DFT results

| Crystal | Symmetry | Case | Method | Result |
|---|---|---|---|---|
| Ti4CoCu3 | P4mm | - | r2SCAN | lattice constant a 4.312 Å; lattice constant c 5.952 Å |
| W2Mo7Pt3 | Pm | Ta substitutional on W (Ta_{W}) (site 2 of 2), substituted fraction x = 1/4 | r2SCAN | lattice constant a 5.618 Å; lattice constant b 3.934 Å; lattice constant c 8.906 Å; mean distance from the doped site to its 12 nearest neighbours 2.831 Å; change in volume per atom 0.607 % |
| IrPtCuAl | F-43m | Au substitutional on Pt (Au_{Pt}), substituted fraction x = 1/8 | r2SCAN | lattice constant a 5.996 Å; mean distance from the doped site to its 8 nearest neighbours 2.622 Å; change in volume per atom 0.517 % |
| TaRh3 | - | (0001) film, about 11 Å thick | PBEsol | lattice constant a 5.457 Å; mean distance to the nearest neighbour 2.622 Å; height between the outermost atoms 8.775 Å |